| Formula | Symmetry | Method | Remark | Energy of mixing from LuNbO4 and LuTaO4 in the I41/a structure [meV/atom] |
|---|---|---|---|---|
| Lu2TaNbO8 | I-4 | BLYP | doubtful: the cell and its end members may not have kept one structure | 0.137 |